Computed values

| compound | space group | case | theory | electronic DOS in a window of about ±0.4 eV centered on the Fermi energy [states/eV per atom] |
|---|---|---|---|---|
| Ru2B3 | P63/mmc | Ga substitutional on B (Ga_{B}) (3-fold site), 4.17% Ga doping | BEEF-vdW | 0.229 |